Simulation summary

H/Si(110) (initially one H atop each surface Si) with 2.4 × 10¹⁴ cm⁻² of the H replaced by F, recoil ejection of SiF from the surface, individual trajectory after a 10.07 eV surface-normal kick toward the vacuum on SiF as a whole, linked to the slab by 3 Si–Si bonds, its Si located 1.31 Å below the uppermost atom, 1.25 nm² cell at 0 K by r2SCAN molecular dynamics -> greatest force pulling the SiF back 4.19 eV/Å, rise of the SiF at the greatest force 1.34 Å, angle of its flight from the normal (as the SiF comes clear) 37 degrees, kinetic energy of its lateral motion (as the SiF comes clear) 0.40 eV, kinetic energy of its rotation and vibration (as the SiF comes clear) 0.54 eV, kinetic energy of the slab (as the SiF comes clear) 0.80 eV